RPBE run on Mg at the Σ3 (112)[1-10] symmetric tilt grain boundary in fcc Ir, one solute atom per 0.72 nm² (remark: only its sign in r2SCAN was checked against measurements) finished: Rice-Wang change in cleavage work per impurity atom (negative when embrittling), impurity at its minimum-energy site on either cleaved surface = -1.06 eV
DFT-PBEsol run on interstitial O at the coincidence interface of Al-terminated θ-CuAl2(001) with O-terminated α-quartz SiO2(0001), area per solute 1.08 nm², supercell with 3:5 surface cells, rotation angle 15°, in-plane strains in SiO2 of 3.5% and -0.4% (remark: the same calculation in r2SCAN missed its lab check; an idealized interface, with no sites tried inside the SiO2; the partner has distorted; the conductor would break within itself first; the fracture surfaces are metastable; the bare oxygen-rich face may have a lower form) finished: change in Griffith work of interfacial separation per solute atom (Rice-Wang, negative if embrittling), solute on the CuAl2 fracture surface = 0.29 eV